Calculated properties

DD-RSH-CAM run on InAl3P4 [No. 215], Si_i, alloy with an ordered atomic arrangement finished: shortest Si–P bond length, q = +2 = 2.32 angstrom, shortest Si–P bond length, q = -1 = 2.25 angstrom, shortest Si–P bond length, q = -2 = 2.25 angstrom